DFT results

r2SCAN+rVV10//rev-vdW-DF2 run on the reaction cyclo[C(C)CCHCHCHCH]* + O* → cyclo[C(C)CCCHCHCH]* + OH* on Ru(10-15) (remark: not checked against measurements) finished: reaction energy (each species adsorbed separately) = 0.79 eV
HSE06 on r2SCAN+rVV10 geometries run on isolated slab with 8 metal-atom layers built from bulk ferroelectric Pca21 ZrO2 in the (101) orientation, polar axis c, at +3% biaxial strain, with 1 × (OH⁻ added on the positive face and H⁺ added on the negative face) per 39 Å² cell (remark: not checked against measurements; sensitive to the arrangement of H) finished: vacuum level at the polarization's positive face minus that at its negative face = 1.78 eV, change in ionisation energy from the bare film (from the bulk band edge, mean of both faces) = 0.40 eV
rev-vdW-DF2 run on Ni_ad on free-standing ML h-BN (remark: not checked against measurements) finished: formation energy when neutral (from fcc Ni) = 3.73 eV
DFT-HSE06 run on H2O/2OH defect from one additional water molecule in amorphous In-Ga-Zn-O (cation composition 3:1:1), at a site beside a void where it rests at charge 0 as two hydroxyls, with O bonded to In at 2.15 Å, In at 2.18 Å, Zn at 2.24 Å, and O bonded to In at 2.12 Å, In at 2.29 Å, Fermi level at the conduction band minimum, against water vapour (remark: a learned potential made the glass; not checked against measurements, and a related check on crystals missed; without dispersion; one site in one model) finished: formation energy (charge 0) = -1.14 eV
r2SCAN ΔSCF run on amorphous mixed oxide of indium, gallium and zinc in the atomic proportions 4:1:1, O atom (of a hydroxyl; neighbours Ga at 1.99 Å (which has 5 O), In at 2.23 Å (6 O); H at 0.992 Å; 0.99 Å from the defect) at interstitial H (charge -1; as a hydroxyl; nearest metals Ga at 2.5 Å, In at 2.6 Å, In at 2.7 Å, Ga at 2.8 Å and In at 3.1 Å) (remark: a learned potential made the glass; metals trap two of the electrons, and in HSE06 such forms are almost never as stable as charge +1; includes a lasting rearrangement of the glass; without the cell's charged background, about 0.2 eV higher per unit of positive charge) finished: core-level O 1s binding-energy shift (relative to its element's mean in the defect-free film) = 0.71 eV
r2SCAN on r2SCAN+rVV10 geometries run on a free-standing (112) film of 8 cation layers cut from tetragonal (P42/nmc) Hf0.5Zr0.5O2, indexed on a 3.6 × 3.6 × 5.2 Å cell, Hf and Zr in alternate planes, with 1 HF taken up on each face per 37 Å² cell (remark: not checked against measurements; it may have no barrier to the lower form; sensitive to the arrangement of H; only metastable) finished: magnitude of the difference between its faces' vacuum levels = 0.10 eV
r2SCAN+rVV10 run on Pbcn-phase HfO2 supercell with 3.12 La and 3.12 Sc substituents per 100 cation sites and 1.56 charge-compensating vacancies per 100 O sites, stress-free, one quasi-random Hf30LaScO63 cell (remark: not checked against measurements) finished: theoretical band gap (counting any defect levels) = 4.1 eV
RPBE on r2SCAN+rVV10 geometries run on isolated Sr atom on a suspended pristine 1H-MoSe2 monolayer (remark: the same calculation in r2SCAN+rVV10 missed its lab check) finished: binding energy (at its deepest site, against the free atom, positive if bound) = 0.41 eV, energy relative to the free atom (at the transition state for passing through) = 5.09 eV
PBE0-D3(BJ)/SMD//B3LYP-D4 with 12 explicit outer waters run on aqueous half-reaction [V(H2O)6]³⁺ + e⁻ ⇌ [V(H2O)6]²⁺ (remark: the method's mean absolute error on like measurements is 0.19 V) finished: standard reduction potential vs SHE = -0.19 V
HSE06 ΔSCF on r2SCAN geometries run on low-density non-crystalline InGaZnO4 (mass density 5.53 g/cm³), O atom (neighbours Ga at 1.82 Å (which has 4 O), Ga at 1.89 Å (3 O), In at 2.06 Å (5 O); 3.01 Å from the defect) at an O vacancy (charge 0; the missing O was bonded to 2 In, 1 Ga and 1 Zn; nearest metals Ga at 1.4 Å, Zn at 1.6 Å, In at 2.5 Å, In at 2.9 Å and Ga at 3.1 Å) (remark: not checked against measurements; a learned potential made the glass) finished: core-level O 1s binding-energy shift (relative to its element's mean in the defect-free film) = 0.55 eV
HSE06 on r2SCAN geometries run on amorphous Ga-Zn-O with Ga:Zn = 1:2, Ga atom (neighbours O at 1.83, 1.90 and 1.93 Å; nearest metal Ga at 2.73 Å; 1.97 Å from the defect) with the most spin in its sphere at an O vacancy (charge +1; the missing O was bonded to 1 Ga and 3 Zn; nearest metals Ga at 2.0 Å, Zn at 2.2 Å, Zn at 2.3 Å, Zn at 2.7 Å and Zn at 3.3 Å) (remark: not checked against measurements; a learned potential made the glass; this method's Ga and In couplings were 30 to 70% too small in two measured radicals; the isotropic part lacks core polarization; this form is never the stable one in HSE06) finished: isotropic ⁶⁹Ga hyperfine coupling = 2327 MHz, principal ⁶⁹Ga hyperfine value (smallest in size) = 2259 MHz, principal ⁶⁹Ga hyperfine value (middle in size) = 2260 MHz, principal ⁶⁹Ga hyperfine value (largest in size) = 2462 MHz
HSE06 on r2SCAN+rVV10 geometries run on Nd-doped tetragonal (P42/nmc) Hf0.5Zr0.5O2 with Nd on 12.5% of cation sites and compensating vacancies on 3.12% of O sites, stress-free, one quasi-random Hf14Zr14Nd4O62 cell (remark: not checked against measurements; 4f levels left out) finished: theoretical band gap (counting any defect levels) = 5.6 eV